Simulation summary

Calculations on rhombohedral ordered Cd₀.₈Zn₀.₂O [R3m] with PBEsol yield a 589 nm reflectivity of 15.28 %, a refractive index n (λ = 589 nm) of 2.050, an imaginary refractive index (589 nm) of 0.614, a refractive index n (λ = 193 nm) of 1.877 and an imaginary refractive index (193 nm) of 0.685. Calculations on C18H4I4N4S4 [P-1] (at 4 GPa) with r2SCAN+rVV10 (remark: doubtful) yield an electron effective mass of 0.81 m_0. With r2SCAN, we obtain for monoclinic Ba₂SrO₃ [C2/m] (chemically ordered, C2/m) a V/N of 19.9 A^3/atom. Calculations on V2Pd [Cmmm] with MEAM (force field) (remark: doubtful: it relaxed to a cell whose proportions differ from the given one's by over 8%) yield a highest phonon frequency at q = 0 for the cell used in the calculation of 393.8 cm-1. Calculations on trigonal TaWS₂Te₂ [P3m1] with rev-vdW-DF2 yield a calculated E_gap of 0.00 eV. Calculations on monoclinic Cd₂Sn₃O₈ [C2/m] with PBEsol (remark: without LO-TO splitting) yield an ω_max(Γ) of 636 cm-1. With HSE06+D3(BJ), we obtain for orthorhombic oxygen [Cmme] (remark: doubtful: it relaxed to a cell whose proportions differ from the given one's by over 8%) a V/N of 12.5 A^3/atom. In experiments on P (white (yellow), I-43m), the refractive index is 2.144. Calculations on P [Pa-3] with r2SCAN+rVV10 yield a strong optical absorption onset E_onset at 10 μm⁻¹ of 2.561 eV, a 589 nm reflectivity of 23.54 %, a refractive index n (λ = 589 nm) of 2.875, an imaginary refractive index (589 nm) of 0.155, a refractive index n (λ = 193 nm) of 1.824 and an imaginary refractive index (193 nm) of 0.000.